DFT results

Q: What does r2SCAN+SOC give for Sc3Zn2In [P4/mmm, No. 123]?
A: The energy of formation is -0.5 eV per atom.

Q: What does DFT (PBEsol) give for HfTi4W [Cmmm, No. 65]?
A: The energy of formation is 0.0 eV per atom.

Q: What does r2SCAN meta-GGA give for CsRb7As2I2 [Pm, No. 6]?
A: The energy of formation is -0.9 eV per atom.

Q: What does HSE06 hybrid DFT give for MnFe2PdNi2 [P4/mmm, No. 123] (remark: doubtful: it includes the strain energy of another functional's geometry)?
A: The energy of formation is -0.3 eV per atom.

Task: estimate the TM result for Al2Ge2O7 [Fd-3m, No. 227].
Answer: energy of formation -2.1 eV per atom

Task: estimate the r2SCAN meta-GGA result for La3Al3Ga2SnO14 [P321].
Answer: energy of formation -3.1 eV per atom

Task: estimate the rev-vdW-DF2 result for La3RhIn3Sn2 [P-62m, No. 189] (remark: doubtful: it includes the strain energy of another functional's geometry).
Answer: energy of formation -0.7 eV per atom

Task: estimate the r2SCAN meta-GGA result for Cd5STeSe3 [Cm].
Answer: energy of formation -0.6 eV per atom

Q: What does r2SCAN meta-GGA give for TaNiGa [P-62m, No. 189]?
A: The energy of formation is -0.4 eV per atom.

Q: What does SG4 give for Sc5HfN4 [C2/m, No. 12] (remark: doubtful: it includes the strain energy of another functional's geometry)?
A: The energy of formation is -1.6 eV per atom.

Task: estimate the r2SCAN meta-GGA result for RuIrS4 [P21/c].
Answer: energy of formation -0.6 eV per atom

Task: estimate the DFT (PBEsol) result for K2Hf2BrCl5 [Amm2, No. 38].
Answer: energy of formation -1.5 eV per atom

Task: estimate the HSE06 hybrid DFT result for VMo2CrN4 [P3m1, No. 156] (remark: doubtful: it includes the strain energy of another functional's geometry).
Answer: energy of formation -0.5 eV per atom

Task: estimate the PET-OMat-S (machine-learned potential) result for MoAl5 [R32, No. 155].
Answer: energy of formation -0.2 eV per atom

Q: What does MS2 give for LaY5As6 [C2/m] (remark: doubtful: it includes the strain energy of another functional's geometry)?
A: The energy of formation is -1.6 eV per atom.

Task: estimate the DFT (PBEsol) result for HfTi5Ni4Zn2 [I4/mmm, No. 139].
Answer: energy of formation -0.3 eV per atom